Simulation summary

We ran rigid-ion Morse (force field) on orthorhombic SrMgO2 (space group Cmcm, orthorhombic) (remark: without LO-TO splitting) and found that its top optical phonon is 697 cm-1.